Calculated properties

Formula	Symmetry	Method	Net moment [μB/atom]
kesterite Ag₂ZnSnTe₄	-	DFT-r2SCAN	0.00
Ti₂V₂AlC₃ MAX phase	-	DFT-r2SCAN	0.00
ScTiAl₆	Fm3̄m, no. 225	DFT-r2SCAN	0.00
Co₅Ge₂B	I4/mcm, no. 140	DFT-r2SCAN	0.68